HSE06 predicts that a Si dangling bond (backed by three Si) with added SH near the HfO$_{2}$/Si(001) interface (0.7 Å into the Si from interface 2, the lower (001) face of Si against HfO2) (remark: one site in one model; the site was built around H, so may be tight; a lower structure may be missing; the passivant also bonds to other atoms; a nearby site is lower; a lower state of another sort isn't counted; its depth differs with its charge; not checked against measurements) has a passivation reaction energy (negative if exothermic) exchanging atoms with orthorhombic S8 and H2 molecules (Fermi level at mid-gap of Si) of -1.73 eV and a passivation reaction energy (negative if exothermic) from H2S, releasing 1/2 H2 (Fermi level at mid-gap of Si) of -1.31 eV.